A neutral Ag-on-Al antisite in Co2NiAgAl4 (Cmmm) (32-atom cell, from the pure elements) was studied in r2SCAN+rVV10, where its formation enthalpy equals 1.56 eV.
Within DFT-PBEsol, neutral fluorine at an interstitial site in Ga1 In4 N5 (R3m) (pure-element reservoirs, 30-atom supercell) is found to have a formation enthalpy of -0.99 eV.
A neutral Ge vacancy (4-fold site) in Ba2Zn4InGe3 (P-4m2) (30-atom cell, from the pure elements) was studied in r2SCAN+SOC (remark: doubtful: it includes the strain energy of another functional's geometry), where its formation enthalpy equals 0.90 eV.
Within OFR2, a neutral phosphorus-on-boron antisite defect in As1 B1 In1 P1 (Pmm2) (pure-element reservoirs, 32-atom supercell) (remark: doubtful: it includes the strain energy of another functional's geometry) is found to have a formation enthalpy of 0.48 eV.